Simulation summary

Calculations on the reaction O-Zr(C5H5)(NMe2)2* + O3 → O-Zr(NMe2)2(C5H5O3)* (oxidant's insertion; following O-H* + ZrCp(NMe2)3 → O-Zr(C5H5)(NMe2)2* + HNMe2; the grafted Zr is bonded to one O of the surface) on α-cristobalite SiO2(101) with 4.9 single silanols per nm² (1.63 nm² cell) with HSE06-D3(BJ)//r2SCAN+rVV10 (remark: not checked against measurements; an electron probably moves on adsorption; one determinant describes ozone poorly; the surface has already gained unpaired spins) yield an activation barrier (from the adsorbed state) of 0.95 eV.

With RPBE//r2SCAN+rVV10, we obtain for the reaction Si2H6(g) → SiH3* + SiH3* (dissociative adsorption; the two halves go to facing atoms of two dimer rows) at whichever two nearby dimer atoms give the lowest path (bare Si and bare Si) on clean Si(001)-2×1 with a lateral cell of four dimers (1.18 nm² surface cell) (remark: r2SCAN+rVV10 missed its lab check on barriers; a spin crossing wasn't calculated; a state with two lone dangling bonds may have a lower, spin-polarized form) an activation barrier (from the adsorbed state) of 0.56 eV, a transition-state energy (relative to the separated reactants) of 0.70 eV and an overall barrier (largest rise from any state to a later one) of 0.70 eV.

Calculations on the reaction Br* + H* → HBr(g) (recombinative desorption) at the two atoms of one dimer (Ge-Br and Ge-H) on otherwise H-covered Si(001)-2×1 (2.36 nm² cell) with HSE06-D3(BJ)//r2SCAN+rVV10 (remark: r2SCAN+rVV10 missed its lab check on barriers; the saddle may be that of another motion) yield an activation barrier of 2.01 eV, a reverse barrier (from the adsorbed products) of 0.05 eV and an overall barrier (largest rise from any state to a later one, desorption included) of 2.42 eV.

With optB88-vdW//r2SCAN+rVV10, we obtain for the reaction N-H* + SiH3(NiPr2) → N-SiH3* + HNiPr2 (SiH3(NiPr2) = (diisopropylamino)silane) on NH₂/NH-terminated amorphous Si₃N₄ (4.3 NH₂/nm², 4.3 NH/nm²) (1.16 nm² supercell) (remark: r2SCAN+rVV10 missed its lab check on barriers; a lower path may exist; its edge-sharing tetrahedra may be unusually reactive; one patch of a glass that a learned potential made; the slab has a lower form) an activation barrier (from the adsorbed state) of 1.24 eV and a transition-state energy (relative to the separated reactants) of 0.42 eV.

Calculations on the reaction SiH2(g) → SiH2* (addition to dangling bonds; the Si atom bridges the two sites) at two neighbouring atoms of a step's edge (bare C and bare C) on H-precovered 4H-SiC(0001) surface with bilayer steps, bare only where the reaction needs open sites (2.62 nm² surface cell) with ωB97M-V//r2SCAN+rVV10 (remark: r2SCAN+rVV10 missed its lab check on barriers; a lower path may exist; a spin crossing wasn't calculated) yield an activation barrier (from the adsorbed state) of 0.13 eV and a reverse barrier of 0.60 eV.